Relaxed structures from a DFT study of Cd on Ga's site at the threading mixed (a+c) dislocation in GaN (P63mc)

They can include metastable forms and reference structures, such as a clean host or a free molecule. Learned potentials proposed many of the starting structures, and made any amorphous part.

The defect in the dipole's cell (CdGa335N336, net moment 1 μB), relaxed in r2SCAN:
672
Lattice="19.2073 -19.3712 2.4399 18.9034 19.3712 -3.2153 0 0 10.3674" pbc="T T T"
N 16.956 11.991 -1.861
N 21.716 9.213 -1.756
N 23.339 11.993 -1.781
N 15.48 14.84 -1.809
N 20.172 11.982 -1.749
N 18.729 14.765 -1.657
N 21.922 14.761 -1.633
Ga 28.072 7.451 -1.455
Ga 13.678 10.162 -1.546
N 17.453 17.57 -1.451
Ga 15.298 7.288 -1.373
Ga 26.458 10.164 -1.351
N 20.629 17.534 -1.436
Ga 16.896 10.115 -1.267
Ga 15.34 12.943 -1.313
Ga 24.928 7.429 -1.161
Ga 23.305 10.159 -1.161
Ga 24.94 12.916 -1.176
Ga 26.668 4.74 -1.051
Ga 18.553 7.349 -1.126
Ga 21.767 7.388 -1.061
Ga 20.119 10.131 -1.135
Ga 18.575 12.896 -1.123
Ga 21.776 12.906 -1.081
Ga 17.158 15.698 -1.001
Ga 20.348 4.614 -0.89
Ga 23.535 4.651 -0.902
Ga 20.361 15.671 -0.938
Ga 35.383 0.971 -0.653
Ga 28.572 2.083 -0.746
Ga 19.083 18.453 -0.722
Ga 32.378 1.065 -0.624
Ga 19.145 1.824 -0.607
Ga 22.304 1.867 -0.605
Ga 25.458 1.916 -0.65
N 32.643 4.842 -0.585
Ga 30.315 -0.527 -0.465
Ga 21.061 -0.926 -0.28
Ga 24.219 -0.89 -0.298
Ga 27.357 -0.811 -0.308
N 7.079 4.64 -0.285
Ga 34.164 3.816 -0.201
Ga 12.852 0.538 -0.121
Cd 31.179 3.324 -0.058
N 10.353 4.574 -0.111
N 8.86 7.394 -0.063
Ga 26.213 -3.637 0.037
Ga 9.882 0.842 0.032
Ga 3.571 0.919 0.042
Ga 6.732 0.913 0.036
N 31.305 -4.395 0.125
N 10.523 10.203 0.102
N 12.119 7.321 0.224
Ga 16.795 -3.795 0.315
Ga 29.489 -3.566 0.26
Ga 5.442 3.696 0.255
Ga 8.652 3.664 0.33
Ga 28.021 -6.384 0.365
N 13.717 4.407 0.41
Ga 7.206 6.467 0.449
N 13.723 10.176 0.427
N 28.035 7.405 0.48
Ga 11.926 3.573 0.56
Ga 10.426 6.411 0.641
N 15.331 7.28 0.6
N 26.421 10.164 0.591
Ga 31.273 -6.294 0.731
N 12.201 -4.764 0.72
N 16.919 10.119 0.698
N 15.375 12.964 0.654
Ga 15.4 -6.579 0.821
N 18.572 7.328 0.837
N 24.917 7.407 0.785
N 20.12 10.131 0.822
N 23.288 10.161 0.79
N 18.575 12.913 0.837
N 24.899 12.939 0.772
N 10.64 -7.429 0.883
N 17.135 4.504 0.941
N 26.64 4.67 0.888
N 21.772 7.372 0.893
Ga 12.081 9.201 0.87
N 21.753 12.924 0.872
N 33.482 -1.652 1.001
N 23.541 4.62 1.049
Ga 13.673 6.286 1.023
Ga 29.664 6.533 0.99
N 17.134 15.724 0.959
N 20.325 15.701 1.018
N 20.373 4.581 1.069
N 29.848 4.61 1.061
Ga 28.037 9.245 1.076
Ga 13.695 12.05 1.077
N 7.551 -7.388 1.247
Ga 13.845 -4.059 1.179
N 28.596 1.954 1.198
Ga 15.277 9.171 1.196
N 19.043 18.491 1.231
Ga 12.275 -6.577 1.328
N 9.223 -4.662 1.268
Ga 33.133 -3.537 1.258
N 35.347 1.032 1.307
N 32.208 1.339 1.308
N 25.488 1.868 1.309
N 16.015 1.636 1.362
N 19.172 1.781 1.352
N 22.334 1.834 1.352
Ga 16.956 6.399 1.416
Ga 26.528 6.519 1.374
Ga 18.513 9.197 1.415
Ga 24.889 9.245 1.367
Ga 16.936 11.977 1.355
Ga 15.452 14.796 1.402
Ga 10.699 -9.228 1.507
N 6.159 -4.608 1.5
N 30.3 -0.581 1.453
Ga 21.722 9.225 1.473
Ga 20.16 11.975 1.477
Ga 23.344 11.99 1.452
N 11.202 -1.982 1.565
N 27.371 -0.878 1.644
Ga 15.613 3.507 1.599
Ga 28.178 3.766 1.583
Ga 20.197 6.451 1.568
Ga 23.384 6.48 1.552
Ga 18.704 14.743 1.564
Ga 21.904 14.745 1.596
N 8.057 -1.848 1.684
N 14.768 -1.362 1.709
N 17.909 -1.056 1.73
N 21.086 -0.965 1.676
N 24.245 -0.928 1.657
Ga 35.145 -0.852 1.736
Ga 25.146 3.731 1.73
N 34.057 3.884 1.74
Ga 9.164 -6.499 1.784
Ga 10.829 -3.819 1.848
N 4.895 -1.832 1.758
N 12.834 0.568 1.809
Ga 18.817 3.653 1.761
Ga 22.005 3.699 1.796
Ga 17.43 17.535 1.776
Ga 20.602 17.512 1.791
Ga 32.116 -0.596 1.925
N 19.877 -3.749 2.023
N 23.035 -3.715 1.954
N 26.241 -3.687 1.999
N 3.592 0.943 1.997
N 6.755 0.94 1.991
N 9.897 0.883 1.984
Ga 27.119 0.994 2.043
Ga 30.274 1.362 2.021
N 23.07 -14.725 2.11
Ga 7.765 -3.706 2.136
Ga 17.673 0.829 2.115
Ga 20.806 0.909 2.097
Ga 23.96 0.944 2.078
Ga 33.836 2.03 2.1
N 19.907 -14.72 2.162
N 24.825 -11.971 2.244
N 21.623 -6.489 2.185
N 24.816 -6.466 2.175
N 29.509 -3.578 2.206
N 5.463 3.72 2.213
N 16.805 -14.658 2.314
N 21.626 -11.981 2.25
N 20.09 -9.246 2.341
N 23.267 -9.228 2.253
N 26.486 -9.202 2.32
N 28.056 -6.408 2.33
N 16.772 -3.879 2.252
Ga 4.63 -3.691 2.255
Ga 14.655 0.577 2.256
N 8.682 3.699 2.292
N 30.711 4.086 2.257
N 18.469 -11.964 2.392
N 18.474 -6.534 2.362
Ga 19.558 -1.885 2.447
Ga 22.716 -1.846 2.399
Ga 25.874 -1.811 2.403
Ga 29.041 -1.696 2.389
Ga 12.883 -1.405 2.41
Ga 9.706 -1.002 2.386
Ga 6.519 -0.929 2.45
N 7.229 6.487 2.41
Ga 19.621 -18.453 2.507
Ga 16.395 -2.033 2.535
Ga 3.346 -0.923 2.483
N 11.958 3.596 2.518
N 16.933 -9.247 2.591
Ga 32.485 4.751 2.623
N 10.462 6.429 2.608
Ga 21.475 -15.682 2.706
N 15.321 -11.918 2.684
N 31.341 -6.299 2.71
Ga 21.492 -4.626 2.692
Ga 24.666 -4.594 2.677
Ga 11.564 1.698 2.717
Ga 2.041 1.849 2.719
Ga 8.383 1.818 2.724
Ga 5.21 1.851 2.705
Ga 18.34 -15.672 2.799
Ga 23.217 -12.908 2.839
Ga 23.234 -7.377 2.842
N 15.336 -6.554 2.76
Ga 27.924 -4.511 2.811
N 12.116 9.194 2.843
Ga 20.052 -12.918 2.911
Ga 21.691 -10.156 2.923
Ga 24.87 -10.129 2.906
Ga 20.085 -7.412 2.94
Ga 26.44 -7.335 2.904
Ga 18.389 -4.683 2.855
Ga 7.094 4.613 2.937
N 29.502 6.636 2.927
Ga 28.082 -10.117 3.037
N 13.776 -9.235 2.991
N 13.724 -3.774 2.997
N 13.735 6.296 3.001
N 27.951 9.274 3.016
Ga 16.918 -12.88 3.111
Ga 18.544 -10.162 3.089
Ga 29.678 -7.279 3.145
Ga 10.357 4.53 3.101
N 13.717 12.059 3.051
N 12.167 -11.905 3.174
Ga 16.965 -7.437 3.219
N 33.112 -3.533 3.207
Ga 8.847 7.376 3.153
N 15.308 9.168 3.168
N 12.208 -6.523 3.267
Ga 15.316 -4.717 3.323
N 26.441 6.489 3.318
N 24.849 9.235 3.314
Ga 10.487 10.189 3.314
N 16.958 11.985 3.322
Ga 15.406 -10.144 3.411
N 10.631 -9.207 3.444
Ga 31.362 -4.434 3.367
N 16.98 6.378 3.382
Ga 12.078 7.295 3.433
N 18.527 9.191 3.377
N 21.711 9.214 3.426
N 20.172 11.981 3.434
N 23.337 11.995 3.402
N 15.487 14.823 3.371
Ga 13.802 -12.836 3.495
N 15.542 3.52 3.535
N 28.058 3.733 3.495
N 20.182 6.426 3.526
N 23.336 6.448 3.503
N 18.731 14.762 3.526
Ga 13.758 4.417 3.647
Ga 29.589 4.859 3.648
Ga 13.677 10.159 3.637
N 21.923 14.76 3.551
Ga 13.835 -7.443 3.657
N 9.102 -6.462 3.726
N 35.107 -0.815 3.685
N 18.77 3.622 3.719
N 25.056 3.679 3.678
Ga 28.006 7.506 3.735
N 20.632 17.531 3.747
N 17.456 17.561 3.734
N 10.732 -3.736 3.783
N 32.084 -0.54 3.847
N 21.945 3.654 3.75
Ga 15.295 7.287 3.81
Ga 26.441 10.183 3.832
Ga 12.262 -10.12 3.852
N 30.232 1.32 3.937
Ga 16.895 10.112 3.916
Ga 15.343 12.934 3.869
Ga 12.347 -4.725 3.966
N 20.754 0.86 4.05
N 23.903 0.892 4.032
N 27.074 0.961 3.999
N 33.827 2.088 4.038
Ga 24.905 7.431 4.022
Ga 20.116 10.132 4.048
Ga 23.298 10.162 4.023
Ga 24.935 12.923 4.007
Ga 10.707 -7.417 4.129
N 7.699 -3.659 4.081
N 17.624 0.79 4.064
Ga 26.581 4.726 4.144
Ga 18.548 7.349 4.057
Ga 21.756 7.39 4.123
Ga 18.575 12.894 4.06
Ga 21.775 12.907 4.102
N 4.58 -3.656 4.207
Ga 33.464 -1.713 4.23
N 14.618 0.551 4.189
Ga 17.085 4.555 4.154
Ga 17.157 15.691 4.181
Ga 20.36 15.67 4.245
N 28.977 -1.773 4.341
N 12.828 -1.327 4.346
N 9.647 -0.951 4.346
Ga 20.334 4.614 4.293
Ga 23.499 4.65 4.285
N 19.509 -1.938 4.401
N 22.668 -1.895 4.353
N 25.831 -1.86 4.356
N 3.297 -0.884 4.437
N 6.462 -0.884 4.405
N 19.626 -18.42 4.464
Ga 7.582 -7.395 4.484
Ga 9.253 -4.69 4.511
N 16.394 -2.109 4.485
Ga 35.326 0.983 4.531
Ga 25.45 1.909 4.532
Ga 28.576 2.083 4.459
Ga 19.085 18.449 4.459
N 21.445 -4.665 4.644
N 24.641 -4.626 4.636
Ga 32.153 1.348 4.613
Ga 15.989 1.712 4.584
Ga 19.142 1.824 4.576
Ga 22.299 1.865 4.579
N 32.519 4.823 4.597
N 21.479 -15.659 4.659
Ga 6.154 -4.625 4.734
Ga 30.317 -0.517 4.718
N 11.501 1.782 4.675
N 1.996 1.887 4.671
N 5.168 1.89 4.659
N 8.345 1.865 4.68
N 18.308 -15.636 4.751
N 23.226 -12.892 4.793
N 23.217 -7.391 4.796
N 18.316 -4.736 4.799
N 27.919 -4.555 4.781
Ga 11.15 -2.07 4.798
N 20.043 -12.901 4.861
N 21.679 -10.152 4.874
N 24.878 -10.125 4.864
N 20.044 -7.429 4.887
N 26.446 -7.348 4.868
Ga 8.026 -1.882 4.91
Ga 14.739 -1.281 4.946
Ga 21.06 -0.928 4.903
Ga 24.219 -0.895 4.885
Ga 27.358 -0.824 4.876
Ga 34.114 3.829 4.921
N 7.077 4.64 4.899
N 18.512 -10.159 5.034
N 28.107 -10.116 5.003
Ga 4.867 -1.855 4.985
Ga 17.888 -0.995 4.952
N 16.887 -12.853 5.055
N 29.714 -7.295 5.118
Ga 12.85 0.537 5.063
N 10.352 4.574 5.072
N 8.86 7.394 5.12
Ga 18.087 -17.499 5.219
N 16.901 -7.46 5.161
Ga 23.01 -3.683 5.181
Ga 26.211 -3.643 5.223
Ga 9.881 0.841 5.216
Ga 3.566 0.919 5.225
Ga 6.731 0.912 5.22
Ga 23.094 -14.752 5.339
N 15.204 -4.801 5.259
N 31.31 -4.403 5.315
Ga 19.864 -3.711 5.256
N 10.522 10.204 5.286
Ga 19.928 -14.754 5.397
N 13.725 -12.769 5.437
N 15.354 -10.14 5.351
Ga 21.622 -6.466 5.418
Ga 24.798 -6.439 5.401
Ga 29.488 -3.561 5.442
Ga 5.439 3.696 5.438
N 12.118 7.321 5.408
Ga 21.648 -11.994 5.483
Ga 24.832 -11.981 5.47
Ga 23.27 -9.221 5.483
Ga 26.47 -9.197 5.542
Ga 16.796 -3.794 5.498
Ga 8.651 3.664 5.513
Ga 16.797 -14.697 5.562
Ga 18.506 -11.989 5.629
Ga 20.113 -9.242 5.578
N 13.765 -7.459 5.596
Ga 18.496 -6.508 5.603
Ga 28.021 -6.386 5.55
N 13.716 4.407 5.592
N 29.57 4.846 5.57
Ga 7.206 6.467 5.633
N 13.722 10.174 5.611
Ga 11.925 3.573 5.744
Ga 31.193 3.84 5.655
N 27.973 7.496 5.67
N 12.194 -10.095 5.79
Ga 16.98 -9.262 5.833
Ga 10.426 6.411 5.825
N 15.33 7.28 5.783
N 26.403 10.194 5.778
N 15.378 12.953 5.837
Ga 15.377 -11.964 5.928
Ga 31.273 -6.3 5.916
N 12.201 -4.762 5.904
N 16.919 10.115 5.882
Ga 15.4 -6.578 6.003
N 18.569 7.328 6.021
N 24.895 7.421 5.968
N 20.117 10.132 6.005
N 23.279 10.168 5.973
N 18.574 12.911 6.02
N 24.891 12.951 5.956
N 10.637 -7.42 6.068
N 17.133 4.504 6.125
N 26.59 4.702 6.088
Ga 29.635 6.662 6.059
N 21.764 7.374 6.077
Ga 12.08 9.201 6.054
N 21.75 12.927 6.056
N 17.135 15.716 6.143
Ga 13.845 -9.251 6.229
N 33.49 -1.695 6.183
N 23.526 4.624 6.237
Ga 13.672 6.286 6.207
N 20.325 15.7 6.202
N 20.367 4.582 6.254
Ga 28.02 9.299 6.275
Ga 13.694 12.049 6.261
Ga 12.263 -11.879 6.432
N 7.544 -7.375 6.427
Ga 13.845 -4.058 6.361
Ga 33.132 -3.566 6.423
N 28.645 2.035 6.42
Ga 15.277 9.17 6.38
N 19.043 18.489 6.414
Ga 12.275 -6.574 6.511
N 9.223 -4.657 6.451
N 35.381 1.014 6.485
N 16.015 1.636 6.545
N 19.172 1.781 6.535
N 22.335 1.835 6.535
N 25.493 1.881 6.489
Ga 16.937 11.972 6.54
N 30.284 -0.51 6.645
N 32.297 1.236 6.557
Ga 28.203 3.863 6.631
Ga 16.954 6.399 6.6
Ga 26.51 6.556 6.558
Ga 18.513 9.196 6.6
Ga 24.88 9.257 6.551
Ga 23.34 11.995 6.636
Ga 15.46 14.777 6.586
Ga 10.685 -9.22 6.685
N 6.157 -4.603 6.682
N 11.203 -1.98 6.748
Ga 23.375 6.484 6.738
Ga 21.719 9.226 6.658
Ga 20.159 11.975 6.661
Ga 18.706 14.74 6.748
N 24.246 -0.924 6.839
N 27.369 -0.853 6.822
Ga 15.613 3.507 6.784
Ga 20.193 6.451 6.753
Ga 21.903 14.746 6.78
N 4.896 -1.832 6.941
N 8.058 -1.846 6.867
N 14.77 -1.36 6.892
N 17.91 -1.055 6.913
N 21.087 -0.964 6.86
Ga 35.144 -0.861 6.912
Ga 18.815 3.652 6.946
Ga 25.134 3.737 6.92
N 34.154 3.864 6.866
Ga 9.16 -6.494 6.967
Ga 10.829 -3.817 7.031
N 12.835 0.568 6.992
Ga 21.999 3.699 6.982
Ga 17.434 17.527 6.956
Ga 20.603 17.51 6.974
N 23.036 -3.713 7.138
Ga 32.112 -0.631 7.057
N 18.042 -17.457 7.169
N 19.878 -3.748 7.207
N 26.243 -3.675 7.184
N 3.597 0.941 7.18
N 6.758 0.941 7.174
N 9.897 0.884 7.167
Ga 27.154 1.029 7.196
Ga 30.43 1.542 7.242
N 19.894 -14.721 7.345
N 23.066 -14.725 7.293
Ga 7.764 -3.703 7.319
Ga 17.673 0.83 7.298
Ga 20.808 0.909 7.28
Ga 23.969 0.949 7.257
Ga 33.883 2.018 7.257
N 21.625 -11.981 7.434
N 24.825 -11.97 7.428
N 23.268 -9.227 7.437
N 21.624 -6.488 7.369
N 24.817 -6.462 7.359
N 16.775 -3.876 7.435
Ga 4.628 -3.689 7.439
N 29.513 -3.556 7.388
Ga 14.655 0.578 7.44
N 5.468 3.72 7.396
N 16.779 -14.646 7.498
N 20.091 -9.245 7.524
N 26.486 -9.2 7.504
N 18.475 -6.533 7.546
N 28.058 -6.4 7.515
N 8.684 3.699 7.476
N 18.469 -11.964 7.574
Ga 19.559 -1.884 7.631
Ga 22.718 -1.843 7.582
Ga 25.88 -1.795 7.583
Ga 29.048 -1.658 7.552
Ga 12.885 -1.407 7.594
Ga 9.706 -1.001 7.57
Ga 6.52 -0.928 7.633
N 31.145 3.686 7.595
N 7.231 6.488 7.593
Ga 19.604 -18.449 7.69
Ga 16.397 -2.031 7.719
Ga 3.346 -0.923 7.666
N 11.959 3.596 7.702
N 16.935 -9.246 7.775
N 10.463 6.43 7.792
Ga 21.467 -15.682 7.887
N 15.326 -11.918 7.869
N 15.342 -6.545 7.942
N 31.341 -6.3 7.893
Ga 21.493 -4.625 7.876
Ga 24.67 -4.588 7.859
Ga 11.564 1.699 7.901
Ga 2.049 1.848 7.9
Ga 8.385 1.818 7.907
Ga 5.213 1.852 7.887
Ga 32.727 4.719 7.884
Ga 18.319 -15.669 7.977
Ga 23.216 -12.908 8.022
Ga 23.236 -7.375 8.025
Ga 18.39 -4.682 8.038
Ga 27.93 -4.497 7.99
N 29.57 6.577 8.018
N 12.117 9.196 8.027
Ga 20.051 -12.918 8.094
Ga 21.691 -10.156 8.106
Ga 24.871 -10.128 8.09
Ga 20.087 -7.411 8.124
Ga 26.442 -7.33 8.087
Ga 7.097 4.614 8.12
Ga 28.082 -10.116 8.221
N 13.787 -9.214 8.169
N 13.726 -3.768 8.179
N 13.737 6.297 8.186
N 27.977 9.24 8.216
N 13.717 12.064 8.235
Ga 16.921 -12.877 8.299
Ga 18.545 -10.161 8.272
Ga 29.677 -7.278 8.329
Ga 10.358 4.53 8.285
Ga 8.848 7.377 8.337
N 12.202 -11.839 8.364
Ga 16.967 -7.435 8.402
N 33.125 -3.564 8.383
Ga 29.859 4.779 8.43
N 15.309 9.169 8.352
N 12.212 -6.514 8.451
Ga 15.319 -4.71 8.505
Ga 31.358 -4.434 8.546
N 26.471 6.497 8.499
N 24.857 9.232 8.497
Ga 10.488 10.191 8.498
Ga 15.407 -10.138 8.591
N 10.629 -9.188 8.628
N 16.984 6.379 8.566
Ga 12.079 7.296 8.617
N 18.528 9.193 8.561
Ga 13.805 -12.811 8.665
N 15.546 3.521 8.72
N 28.255 3.843 8.697
N 20.19 6.426 8.71
N 23.354 6.449 8.689
Ga 13.843 -7.428 8.84
Ga 13.761 4.418 8.832
N 9.099 -6.453 8.91
N 35.103 -0.83 8.868
N 18.779 3.623 8.904
N 21.97 3.66 8.936
N 25.124 3.694 8.867
Ga 12.275 -10.071 9.043
N 10.733 -3.732 8.967
N 32.063 -0.665 9.006
Ga 12.35 -4.717 9.149
N 17.626 0.791 9.248
N 20.758 0.863 9.233
N 23.912 0.902 9.214
N 27.082 0.988 9.154
N 30.327 1.377 9.205
N 33.886 2.071 9.212
Ga 10.707 -7.401 9.311
N 7.697 -3.654 9.265
Ga 17.09 4.556 9.338
N 4.577 -3.651 9.39
Ga 33.484 -1.791 9.396
N 14.619 0.551 9.373
N 22.669 -1.891 9.536
N 25.833 -1.845 9.538
N 28.964 -1.746 9.506
N 12.828 -1.326 9.53
N 9.647 -0.949 9.53
N 19.641 -18.427 9.644
N 19.509 -1.936 9.585
N 3.296 -0.883 9.621
N 6.462 -0.882 9.589
Ga 7.574 -7.375 9.672
Ga 9.253 -4.683 9.696
N 16.394 -2.109 9.669
N 21.494 -15.66 9.841
N 21.446 -4.663 9.828
N 24.644 -4.62 9.819
Ga 15.99 1.712 9.768
N 5.17 1.891 9.842
N 18.347 -15.644 9.926
Ga 6.151 -4.618 9.919
N 11.502 1.783 9.859
N 2.005 1.888 9.854
N 8.346 1.866 9.864
N 20.052 -12.9 10.044
N 23.229 -12.891 9.977
N 24.879 -10.123 10.048
N 23.219 -7.388 9.98
N 18.316 -4.736 9.983
N 27.919 -4.548 9.961
Ga 11.15 -2.068 9.982
N 21.681 -10.15 10.057
N 20.045 -7.427 10.071
N 26.447 -7.345 10.051
Ga 8.025 -1.879 10.094
Ga 14.739 -1.281 10.13
Ga 17.888 -0.995 10.136
N 16.905 -12.855 10.243
N 18.515 -10.157 10.217
N 28.108 -10.115 10.187
Ga 4.866 -1.853 10.169
N 16.901 -7.461 10.345
N 29.714 -7.292 10.302
Ga 18.107 -17.505 10.392
N 15.202 -4.802 10.442
Ga 19.864 -3.71 10.439
Ga 23.011 -3.68 10.364
Ga 23.102 -14.751 10.522
N 15.357 -10.143 10.532
Ga 19.95 -14.754 10.579
N 13.755 -12.809 10.599
Ga 21.622 -6.464 10.601
Ga 24.799 -6.436 10.585
Ga 16.855 -14.706 10.735
Ga 21.654 -11.992 10.667
Ga 24.834 -11.979 10.654
Ga 23.272 -9.218 10.667
Ga 26.471 -9.196 10.725
Ga 18.517 -11.986 10.815
Ga 20.116 -9.24 10.761
N 13.766 -7.464 10.78
Ga 18.496 -6.508 10.787
N 12.206 -10.111 10.981
Ga 16.983 -9.262 11.017
Ga 15.392 -11.965 11.11
Ga 13.853 -9.254 11.419
Ga 12.31 -11.903 11.603
N 18.07 -17.459 12.347
